First-principles data

1. an O vacancy near the interface of SiO2 on Si0.75Ge0.25(001) strained to Si, 5.6 Å into the amorphous SiO2 from interface 1, at a site bonded to 2 Si: HSE (remark: one site in one model; shallow levels aren't counted) stable charge state for EF from EV to EC in Si₀.₇₅Ge₀.₂₅ 0.00 e